Calculations on the reaction Mo(CO)2(NO)* + H2 → Mo(CO)(NO)(H2)* + CO on methylated amorphous SiO2 (a model of SiOCH), with 2.8 Si-CH3 and 1.4 OH per nm², carrying the product of O-H* + Mo(MeCp)(CO)2(NO) → O-Mo(CO)2(NO)* + MeCpH (1.45 nm² surface unit cell) with r²SCAN+rVV10 (remark: one patch of a glass that a learned potential made; the slab may have a lower form) yield a Mo–H bond length of the newly formed bond in the product of 1.75 Å.
Calculations on the reaction MoOCl3* + H2 → MoHOCl2* + HCl on hydroxylated monoclinic ZrO2(-111), with 4.5 bridging OH per nm², carrying the product of O-H* + MoOCl4 → O-MoOCl3* + HCl (1.33 nm² cell) with r²SCAN+rVV10 yield a Mo–H bond length of the newly formed bond in the product of 1.71 Å.
Calculations on the reaction MoOF3* + H2 → MoHOF2* + HF on (0001)-oriented AlN (uppermost Al sites ¾ NH2, ¼ NH3) with N-bound MoOF3 left by HF elimination between MoOF4 and a surface N-H group (1.00 nm² surface unit cell) with r²SCAN+rVV10 (remark: the polar slab has an unscreened field; the precursor's own reaction is doubtful; the reference surface relaxed to a lower form) yield a Mo–H bond length of the newly formed bond in the product of 1.76 Å.
Calculations on the reaction MoCl4* + H2 → MoHCl3* + HCl on a-WO3:OH (4.1 nm⁻², W native-oxide model) after MoCl5 chemisorption, O-H* + MoCl5 → O-MoCl4* + HCl (1.46 nm² surface unit cell) with r²SCAN+rVV10 (remark: one patch of a glass that a learned potential made; the precursor's own reaction is doubtful) yield a Mo–H bond length of the newly formed bond in the product of 1.66 Å.